Calculated properties

formula & theory & result \\
\hline
ZnSe with 33% ZnTe, doped with 10^17 cm⁻³ As, grown at 800 °C with anion share 0.5 & HSE (33% exact exchange) defect energies in mass action & log10 of the hole concentration in cm⁻³ 14.37 \\
scheelite calcium tungstate & G0W0@r2SCAN, before the exciton & calculated fundamental gap from G0W0 without electron–hole interaction 6.54 eV \\